DFT results

According to r²SCAN ΔSCF, Al on Si's site next to a vacancy of O in ZrSiO4 (I41/amd) (charge +1, atom: O with 1 Al at 1.72 Å and 2 Zr at 2.04 to 2.28 Å, 1.7 Å from the defect) (remark: such values missed their lab check) has an O 1s XPS chemical shift relative to the defect-free host of -0.84 eV, an initial-state component of the oxygen 1s XPS chemical shift, referenced to the defect-free host of -0.63 eV and a final-state contribution to the O 1s core-level shift relative to the perfect crystal of -0.21 eV.

At the HSE06 ΔSCF on r²SCAN geometries level, the Al-Y pair (Al_Hf–Y_Zr) in HfZrO4 (Pc) (polar orthorhombic phase, Hf and Zr in alternate (001) planes, charge -2, atom: O with 1 Al at 1.86 Å, 1 Hf at 2.07 Å and 1 Y at 2.32 Å, 1.9 Å from the defect) (remark: such values missed their lab check) shows a ΔEB(O 1s) relative to the same site in the perfect lattice of -0.74 eV and an O 1s core-level binding energy shift relative to the average over O sites in the perfect crystal of -0.98 eV.

According to HSE06 ΔSCF on r²SCAN geometries, an O atom (neighbours In at 2.07 Å (which has 5 O), Zn at 2.08 Å (4 O), In at 2.12 Å (5 O); 2.0 Å from the defect) at an O vacancy with one H 3.5 Å away (charge -1; as H on metal; the missing O was bonded to 3 In and 1 Zn; the metals nearest to the vacant site are Zn at 1.5 Å, Zn at 1.7 Å, Zn at 1.8 Å, Zn at 2.4 Å and Zn at 3.2 Å) in InGaZnO4 (amorphous) (remark: not checked against measurements; a learned potential made the glass; metals trap two of the electrons, and in HSE06 such forms are almost never as stable as charge +1; includes a lasting rearrangement of the glass; without the cell's charged background, about 0.2 eV higher per unit of positive charge) has an O 1s chemical shift in binding energy, referenced to the average of all O sites in the defect-free film of -1.24 eV.

According to LAK ΔSCF on r²SCAN geometries, an O atom (neighbours In at 2.16 Å (which has 5 O), In at 2.18 Å (5 O), In at 2.24 Å (5 O), In at 2.44 Å (6 O); 2.33 Å from the defect) at an O vacancy holding one H (charge +1; as H on metal; the missing O was bonded to 2 In and 1 Ga; nearest metals Ga at 1.9 Å, In at 2.3 Å, In at 2.6 Å, In at 3.2 Å and In at 3.4 Å) in amorphous In-Ga oxide (In:Ga = 2:1) (remark: not checked against measurements; a learned potential made the glass; without the cell's charged background, about 0.2 eV higher per unit of positive charge) has an O 1s chemical shift in binding energy, referenced to the average of all O sites in the defect-free film of 0.39 eV.

According to r²SCAN ΔSCF, an O atom (neighbours In at 2.06 Å (which has 5 O), In at 2.10 Å (5 O), In at 2.17 Å (5 O); 2.54 Å from the defect) at an O vacancy (charge 0; the missing O was bonded to 3 In and 1 Ga; nearest metals Ga at 1.5 Å, In at 2.2 Å, In at 2.2 Å, In at 2.8 Å and In at 3.6 Å) in amorphous In-Ga-Zn oxide (In:Ga:Zn = 10:1:1) (remark: not checked against measurements; a learned potential made the glass; the structure isn't a minimum in HSE06; includes a lasting rearrangement of the glass) has an O 1s chemical shift in binding energy, referenced to the average of all O sites in the defect-free film of -0.07 eV.

At the r²SCAN ΔSCF on HSE06 geometries level, an O atom (bonded to 2 Si at 1.64 Å with an angle of 123°; 2.6 Å from the defect's centre; 1.7 Å into the amorphous SiO2 from the interface at the C face (000-1) of 4H-SiC) at an O vacancy (charge 0; 4.3 Å into the amorphous SiO2 from the interface at the C face (000-1) of 4H-SiC) in a stack of SiO2/4H-SiC stack with (0001) and (000-1) interfaces (remark: atoms' shifts narrowly missed their lab check; one small model of the interface) shows an O 1s binding energy shift relative to the average inside the defect-free amorphous SiO2 of -0.31 eV.

At the r²SCAN ΔSCF on HSE06 geometries level, an O atom (bonded to 1 Zn at 1.98 Å and 2 In at 2.01 to 2.03 Å; 3.0 Å from the defect's centre; 1.0 Å into the amorphous InGaZnO4 from the interface) at an O vacancy (charge 0; 2.2 Å into the amorphous InGaZnO4 from the interface) in a stack of amorphous SiO2/amorphous InGaZnO4 heterostructure (remark: atoms' shifts narrowly missed their lab check; one small model of the interface) shows an O 1s binding energy shift relative to the average inside the defect-free amorphous InGaZnO4 of -0.08 eV.

According to HSE06 ΔSCF, an O atom (bonded to 1 H at 0.98 Å, 1 Zn at 1.96 Å and 1 Ga at 1.99 Å; bonded to the added H; 1.7 Å into the amorphous InGaZnO4 from the interface) at Cu on Ga's site with added H (charge 0; spin moment 1 μB; 1.5 Å into the amorphous InGaZnO4 from the interface) in a stack of amorphous Al2O3/amorphous InGaZnO4 heterostructure (remark: atoms' shifts narrowly missed their lab check; one small model of the interface; the mean of any spin-split line; includes a wider rearrangement of the stack) has an O 1s binding energy shift relative to the average inside the defect-free amorphous InGaZnO4 of 1.51 eV.

According to PBEsol ΔSCF on HSE06 geometries, an O atom (bonded to 3 Al at 1.78 to 1.93 Å; 4.3 Å from the defect's centre; 5.1 Å into the amorphous Al2O3 from the other interface) at an O vacancy (charge +2; 4.2 Å into the amorphous Al2O3 from the interface) in a stack of amorphous HfO2/amorphous Al2O3 heterostructure (remark: atoms' shifts narrowly missed their lab check; one small model of the interface; includes a wider rearrangement of the stack) has a XPS binding-energy shift of O 1s from the same atom's defect-free value of 1.71 eV, an O 1s chemical shift due to initial-state effects, relative to the same atom in the defect-free system of 1.73 eV and a ΔEB^final(O 1s), screening term only, vs. the same atom without the defect of -0.02 eV.

According to LAK ΔSCF on r²SCAN geometries, an O atom (neighbours Zn at 1.96 Å (which has 4 O), Zn at 2.00 Å (4 O), In at 2.14 Å (5 O), In at 2.35 Å (6 O)) in amorphous In-Ga-Zn-O (In:Ga:Zn = 5:1:6) (sample 5, generated by quenching, no defect introduced) (remark: not checked against measurements; a learned potential made the glass) has an O 1s chemical shift in binding energy, referenced to the average of all O sites in the defect-free film of 0.06 eV.

At the PBEsol ΔSCF on HSE06 geometries level, an O atom (bonded to 3 Al at 1.79 to 1.92 Å; 2.7 Å from the defect's centre; 5.4 Å into the amorphous Al2O3 from the other interface) at an O vacancy with added F (charge +1; 5.1 Å into the amorphous Al2O3 from the interface) in a stack of amorphous Al2O3/amorphous In3GaZn2O8 heterostructure (remark: atoms' shifts narrowly missed their lab check; one small model of the interface) shows an O 1s binding energy shift relative to the average inside the defect-free amorphous Al2O3 of 0.79 eV, an O 1s ΔBE (initial-state part, ref. mean BE inside a-Al2O3 without the defect) of 0.83 eV and a screening contribution to the O 1s binding-energy shift with respect to the average inside the a-Al2O3 without the defect of -0.04 eV.

According to PBEsol ΔSCF on HSE06 geometries, an O atom (bonded to 3 Al at 1.74 to 1.99 Å; 2.5 Å from the defect's centre; 5.3 Å into the amorphous Al2O3 from the interface) at an O vacancy (charge +2; 5.2 Å into the amorphous Al2O3 from the interface) in a stack of amorphous Al2O3/amorphous InGa3Zn2O8 heterostructure (remark: atoms' shifts narrowly missed their lab check; one small model of the interface) has an O 1s binding energy shift relative to the average inside the defect-free amorphous Al2O3 of 0.26 eV, an O 1s ΔBE (initial-state part, ref. mean BE inside a-Al2O3 without the defect) of 0.42 eV and a screening contribution to the O 1s binding-energy shift with respect to the average inside the a-Al2O3 without the defect of -0.16 eV.